[hybrid DFT (HSE06)] α-quartz SiO2 (space group P3_221, No. 154), C_Si-F_i associate (remark: C_Si–F_i(+1) can rearrange into a lower defect; C_Si–F_i can rearrange into a lower defect; F_i(+1) can rearrange into a lower defect; F_i can rearrange into a lower defect): binding energy (positive if they attract) (C_Si(0) + F_i(+1) → C_Si–F_i(+1)) = 1.86 eV
[PBE0] beta-Ga2O3 (space group C2/m, No. 12), In_Ga-V_Ga associate (remark: In_Ga–v_Ga can rearrange into a lower defect; the host may rearrange around v_Ga(-2); v_Ga can rearrange into a lower defect): binding energy (positive if they attract) (In_Ga(0) + v_Ga(-2) → In_Ga–v_Ga(-2)) = 0.16 eV